Calculated properties

## LaRhAs2 (R-3m)
r2SCAN results
ε2^inter(0.5 eV): 35
ε2^inter(0.75 eV): 38
ε2^inter(1 eV): 31
ε2^inter(1.25 eV): 27
ε2^inter(1.5 eV): 26
ε2^inter(2 eV): 19

## Ga3InPd12 (P4/mmm, No. 123)
r2SCAN results
ε2^inter(3 eV): 12
ε2^inter(5 eV): 5.6

## IrSrGe3 (I4mm, No. 107)
r2SCAN results
ε2^inter(3 eV): 15
ε2^inter(5 eV): 9.0

## In2MgLa (P4/mmm, No. 123)
r2SCAN results
ε2^inter(0.5 eV): 29
ε2^inter(0.75 eV): 25
ε2^inter(1 eV): 27
ε2^inter(1.25 eV): 44
ε2^inter(1.5 eV): 49
ε2^inter(2 eV): 21

## AuSi (C2/m, No. 12)
r2SCAN results
ε2^inter(3 eV): 22
ε2^inter(5 eV): 7.5

## Pd8W (I4/mmm, No. 139)
r2SCAN results
ε2^inter(0.5 eV): 65
ε2^inter(0.75 eV): 58
ε2^inter(1 eV): 55
ε2^inter(1.25 eV): 54
ε2^inter(1.5 eV): 55
ε2^inter(2 eV): 35

## HfTiCSb (P63mc)
r2SCAN results
ε2^inter(3 eV): 13
ε2^inter(5 eV): 11

## CsCl-type LiAg (Pm-3m)
r2SCAN results
ε2^inter(3 eV): 1.5
ε2^inter(5 eV): 2.8

## PdRhV2 (P4/mmm, No. 123)
r2SCAN results
ε2^inter(3 eV): 22
ε2^inter(5 eV): 8.8

## Sn2Au15Ca2 (R-3m, No. 166)
r2SCAN results
ε2^inter(0.5 eV): 102
ε2^inter(0.75 eV): 49
ε2^inter(1 eV): 41
ε2^inter(1.25 eV): 33
ε2^inter(1.5 eV): 22
ε2^inter(2 eV): 13

## Ca2TaPt4Ga3 (P-4m2)
r2SCAN results
ε2^inter(0.5 eV): 56
ε2^inter(0.75 eV): 48
ε2^inter(1 eV): 36
ε2^inter(1.25 eV): 22
ε2^inter(1.5 eV): 25
ε2^inter(2 eV): 24

## AlAuNb (I4mm, No. 107)
r2SCAN results
ε2^inter(3 eV): 15
ε2^inter(5 eV): 12

## Sn4Pd4La3 (Immm, No. 71)
r2SCAN results
ε2^inter(0.5 eV): 74
ε2^inter(0.75 eV): 36
ε2^inter(1 eV): 31
ε2^inter(1.25 eV): 25
ε2^inter(1.5 eV): 22
ε2^inter(2 eV): 17

## In2CuPd4Sr (R-3m, No. 166)
r2SCAN results
ε2^inter(0.5 eV): 55
ε2^inter(0.75 eV): 26
ε2^inter(1 eV): 12
ε2^inter(1.25 eV): 13
ε2^inter(1.5 eV): 13
ε2^inter(2 eV): 9.7

## HoNiSi2 (Cmcm)
r2SCAN results
ε2^inter(3 eV): 14
ε2^inter(5 eV): 9.5

## Y4RhS3 (Cmmm)
r2SCAN results
ε2^inter(0.5 eV): 47
ε2^inter(0.75 eV): 28
ε2^inter(1 eV): 14
ε2^inter(1.25 eV): 8.7
ε2^inter(1.5 eV): 5.9
ε2^inter(2 eV): 5.5

## NiYSiN (P4/nmm, No. 129)
r2SCAN results
ε2^inter(0.5 eV): 32
ε2^inter(0.75 eV): 22
ε2^inter(1 eV): 9.9
ε2^inter(1.25 eV): 12
ε2^inter(1.5 eV): 6.6
ε2^inter(2 eV): 4.6

## ZnAgMg2 (P4/mmm, No. 123)
r2SCAN results
ε2^inter(0.5 eV): 37
ε2^inter(0.75 eV): 34
ε2^inter(1 eV): 34
ε2^inter(1.25 eV): 57
ε2^inter(1.5 eV): 36
ε2^inter(2 eV): 13

## Ti2TaFe3 (P4/mmm)
r2SCAN results
ε2^inter(3 eV): 24
ε2^inter(5 eV): 14

## Ba2GaSi (Amm2)
r2SCAN results
ε2^inter(3 eV): 13
ε2^inter(5 eV): 5.8

## Bi2Zr3Te (Cmcm, No. 63)
r2SCAN results
ε2^inter(3 eV): 15
ε2^inter(5 eV): 13

## type-I clathrate Na4Si23
r2SCAN results
ε2^inter(3 eV): 12
ε2^inter(5 eV): 16

## Al6Ga12Pd (R-3, No. 148)
r2SCAN results
ε2^inter(0.5 eV): 211
ε2^inter(0.75 eV): 126
ε2^inter(1 eV): 91
ε2^inter(1.25 eV): 66
ε2^inter(1.5 eV): 51
ε2^inter(2 eV): 32

## Ag2BaTeSe4 (I222, No. 23)
r2SCAN+rVV10 results
ε2^inter(3 eV): 10
ε2^inter(5 eV): 6.7

## NbMgB4 (Immm, No. 71)
r2SCAN results
ε2^inter(0.5 eV): 6.7
ε2^inter(0.75 eV): 8.3
ε2^inter(1 eV): 14
ε2^inter(1.25 eV): 20
ε2^inter(1.5 eV): 27
ε2^inter(2 eV): 15

## Ir6NbZr (P4/mmm, No. 123)
r2SCAN results
ε2^inter(3 eV): 32
ε2^inter(5 eV): 13

## TiHf2B2 (Immm, No. 71)
r2SCAN results
ε2^inter(0.5 eV): 61
ε2^inter(0.75 eV): 43
ε2^inter(1 eV): 36
ε2^inter(1.25 eV): 29
ε2^inter(1.5 eV): 24
ε2^inter(2 eV): 19

## Bi2SnZr6 (P-62m, No. 189)
r2SCAN results
ε2^inter(0.5 eV): 38
ε2^inter(0.75 eV): 40
ε2^inter(1 eV): 34
ε2^inter(1.25 eV): 36
ε2^inter(1.5 eV): 37
ε2^inter(2 eV): 17

## Ag2Te (Pmmn)
r2SCAN results
ε2^inter(0.5 eV): 4.2
ε2^inter(0.75 eV): 3.4
ε2^inter(1 eV): 3.5
ε2^inter(1.25 eV): 5.2
ε2^inter(1.5 eV): 8.3
ε2^inter(2 eV): 11

## AuMnY2C (P4/mmm, No. 123)
r2SCAN results
ε2^inter(0.5 eV): 45
ε2^inter(0.75 eV): 27
ε2^inter(1 eV): 22
ε2^inter(1.25 eV): 17
ε2^inter(1.5 eV): 15
ε2^inter(2 eV): 13

## CdAgSb (F-43m, No. 216)
r2SCAN+rVV10 results
ε2^inter(3 eV): 15
ε2^inter(5 eV): 4.5

## MoAlSi (P3212)
r2SCAN results
ε2^inter(3 eV): 15
ε2^inter(5 eV): 18